Simulation summary

amorphous mixed oxide of indium, gallium and zinc in the atomic proportions 1:2:1, Zn atom (bonded to 4 O at 1.93 to 2.11 Å), defect-free, quenched sample 7
functional: r2SCAN
remark: such values missed their lab check; a learned potential made the glass
electric quadrupole interaction constant C_Q(⁶⁷Zn): 21.7 MHz
quadrupole asymmetry parameter η: 0.67

amorphous gallium zinc oxide with an atomic Ga:Zn ratio of 2:1, Zn atom (bonded to 4 O; 3.56 Å from the defect) at an O vacancy (charge 0; the missing O was bonded to 2 Ga and 1 Zn; nearest metals Ga at 1.2 Å, Ga at 1.5 Å, Zn at 2.7 Å, Ga at 3.5 Å and Zn at 3.6 Å)
functional: r2SCAN
remark: such values missed their lab check; a learned potential made the glass; includes a lasting rearrangement of the glass; the sign means little, as η is near 1
electric quadrupole interaction constant C_Q(⁶⁷Zn): 10.3 MHz
quadrupole asymmetry parameter η: 0.93

amorphous mixed oxide of indium, gallium and zinc in the atomic proportions 3:1:1, Zn atom (bonded to 4 O; 3.85 Å from the defect) at an O vacancy holding two H (charge 0; as two H on metals; the missing O was bonded to 1 In and 2 Ga; nearest metals Ga at 2.0 Å, Ga at 2.2 Å, In at 2.7 Å, In at 3.4 Å and In at 3.6 Å)
functional: LAK on r2SCAN geometries
remark: such values missed their lab check; a learned potential made the glass
electric quadrupole interaction constant C_Q(⁶⁷Zn): -12.9 MHz

amorphous indium zinc oxide with an atomic In:Zn ratio of 5:1, Zn atom (bonded to 5 O; 3.18 Å from the defect) at an O vacancy (charge +2; the missing O was bonded to 2 In and 1 Zn; nearest metals Zn at 2.3 Å, In at 2.5 Å, In at 2.9 Å, Zn at 3.2 Å and In at 3.2 Å)
functional: HSE06 on r2SCAN geometries
remark: such values missed their lab check; a learned potential made the glass; the sign means little, as η is near 1
electric quadrupole interaction constant C_Q(⁶⁷Zn): 11.6 MHz

amorphous form of InGaZnO4, Zn atom (bonded to 4 O; 2.53 Å from the defect) at interstitial H (charge +1; as a hydroxyl; nearest metals Ga at 2.3 Å, In at 2.5 Å, Zn at 2.5 Å, In at 2.8 Å and In at 3.4 Å)
functional: r2SCAN
remark: such values missed their lab check; a learned potential made the glass; includes a lasting rearrangement of the glass
electric quadrupole interaction constant C_Q(⁶⁷Zn): -13.3 MHz
quadrupole asymmetry parameter η: 0.74

amorphous indium zinc oxide with an atomic In:Zn ratio of 1:1, Zn atom (bonded to 4 O at 1.85 to 2.03 Å), defect-free, quenched sample 7
functional: HSE06 on r2SCAN geometries
remark: such values missed their lab check; a learned potential made the glass
electric quadrupole interaction constant C_Q(⁶⁷Zn): -26.2 MHz

amorphous mixed oxide of indium, gallium and zinc in the atomic proportions 1:3:2, Zn atom (bonded to 5 O; 3.60 Å from the defect) at an O vacancy with one H 3.9 Å away (charge -1; as H on metal; the missing O was bonded to 2 Ga and 1 Zn; the metals nearest to the vacant site are Zn at 1.2 Å, Ga at 1.8 Å, Ga at 2.2 Å, Zn at 3.1 Å and Zn at 3.6 Å)
functional: HSE06 on r2SCAN geometries
remark: such values missed their lab check; a learned potential made the glass; metals trap two of the electrons, and in HSE06 such forms are almost never as stable as charge +1; includes a lasting rearrangement of the glass; the sign means little, as η is near 1
electric quadrupole interaction constant C_Q(⁶⁷Zn): -14.0 MHz

amorphous In-Ga-Zn oxide (In:Ga:Zn = 1:1:2), Zn atom (bonded to 4 O; 2.99 Å from the defect) at interstitial H (charge -1; as a hydroxyl; nearest metals Zn at 2.2 Å, In at 2.4 Å, Zn at 2.4 Å, Zn at 2.7 Å and Zn at 3.0 Å)
functional: LAK on r2SCAN geometries
remark: such values missed their lab check; a learned potential made the glass; it may ionize in a larger cell; metals trap two of the electrons, and in HSE06 such forms are almost never as stable as charge +1; the sign means little, as η is near 1
electric quadrupole interaction constant C_Q(⁶⁷Zn): 19.9 MHz

amorphous mixed oxide of indium, gallium and zinc in the atomic proportions 1:3:6, Zn atom (bonded to 3 O; to 4 O without the defect; 1.58 Å from the defect) at an O vacancy (charge 0; the missing O was bonded to 2 Ga and 2 Zn; nearest metals Ga at 1.5 Å, Zn at 1.6 Å, Zn at 2.3 Å, Ga at 2.7 Å and Ga at 3.5 Å)
functional: r2SCAN
remark: such values missed their lab check; a learned potential made the glass
electric quadrupole interaction constant C_Q(⁶⁷Zn): 22.3 MHz
quadrupole asymmetry parameter η: 0.12

amorphous mixed oxide of indium, gallium and zinc in the atomic proportions 3:2:1, Zn atom (bonded to 4 O; 3.90 Å from the defect) at an O vacancy holding one H (charge -1; as H on metal; the missing O was bonded to 1 In, 1 Ga and 1 Zn; nearest metals Zn at 1.9 Å, Ga at 1.9 Å, In at 2.2 Å, Ga at 3.2 Å and In at 3.7 Å)
functional: LAK on r2SCAN geometries
remark: such values missed their lab check; a learned potential made the glass; metals trap two of the electrons, and in HSE06 such forms are almost never as stable as charge +1
electric quadrupole interaction constant C_Q(⁶⁷Zn): 20.2 MHz

amorphous In-Ga-Zn oxide (In:Ga:Zn = 2:1:3), Zn atom (bonded to 5 O at 2.00 to 2.17 Å), defect-free, quenched sample 5
functional: r2SCAN
remark: such values missed their lab check; a learned potential made the glass
electric quadrupole interaction constant C_Q(⁶⁷Zn): 17.6 MHz
quadrupole asymmetry parameter η: 0.08

amorphous indium zinc oxide with an atomic In:Zn ratio of 1:2, Zn atom (bonded to 4 O at 1.96 to 2.04 Å) (the lower in coupling of 2 such), defect-free, quenched sample 4
functional: HSE06 on r2SCAN geometries
remark: such values missed their lab check; a learned potential made the glass
electric quadrupole interaction constant C_Q(⁶⁷Zn): 15.1 MHz